DFT results

crystal & symmetry & case & method & cell volume per atom [Å3/atom] \\
\hline
Ga6NPSb4 & Pmm2 & - & r2SCAN & 23.8 \\
RbCsTeF6 & P3 & +0.5% biaxial strain in the (0001) plane & PBEsol & 18.9 \\
La2Al3Si & Pmm2 & - & r2SCAN & 24.4 \\
YZrIn & I4mm & - & r2SCAN+SOC & 25.6 \\